First-principles data

[optB88-vdW] TiGe (P4/mmm, no. 123): density of states within about 0.2 eV of the Fermi level = 0.600 states/eV per atom
[r²SCAN+D4] La2Ag2O5 (C2/m, no. 12): density of states within about 0.2 eV of the Fermi level = 0.264 states/eV per atom
[PBEsol] TiRhPt (Imm2, no. 44): density of states within about 0.2 eV of the Fermi level = 1.092 states/eV per atom, mean Fermi velocity = 2.610 10⁵ m/s, Drude plasma energy (mean over directions) = 4.599 eV, resistivity times mean free path, ρλ (mean over directions) = 9.334 10⁻¹⁶ Ω m²
[r²SCAN+SOC] Lu2AlSi2 (Immm, no. 71): density of states within about 0.2 eV of the Fermi level = 0.415 states/eV per atom
[HSE06] ScTiN (P-6m2, no. 187), using the ScZrN cell parameters: density of states within about 0.2 eV of the Fermi level = 0.260 states/eV per atom
[LDA+SOC] HfRh (Pm-3m, no. 221): density of states within about 0.2 eV of the Fermi level = 0.900 states/eV per atom, mean Fermi velocity = 5.522 10⁵ m/s
[vdW-DF-cx] Ti2CuAg3 (P-6m2), -0.75% biaxial strain in the (11-20) plane: density of states within about 0.2 eV of the Fermi level = 0.742 states/eV per atom, energy relative to the unstrained cell = 1.098 meV/atom, mean in-plane stress, positive in tension = -1.766 GPa
[SCAN] ordered CdTe0.25Se0.75 (Pm-3m, no. 221): density of states within about 0.2 eV of the Fermi level = 0.232 states/eV per atom